Formula; System; Theory; Remark; Initial-state Ga 1s core-level binding energy shift relative to the Ga average in the defect-free film [eV]; Ga 1s binding energy shift in the initial-state approximation, relative to the same atom without the defect [eV]
amorphous InGaZnO4; "Ga atom (bonded to 4 O; 3.92 Å from the defect) at interstitial H (charge -1; as a hydroxyl; nearest metals Ga at 2.4 Å, Ga at 2.6 Å, Zn at 2.9 Å, In at 2.9 Å and Zn at 3.0 Å)"; r2SCAN meta-GGA; "not checked against measurements; a learned potential made the glass; it may ionize in a larger cell; metals trap two of the electrons, and in HSE06 such forms are almost never as stable as charge +1; includes a lasting rearrangement of the glass; without the cell's charged background, about 0.2 eV higher per unit of positive charge; with the core hole its sign may differ"; 0.08; 0.01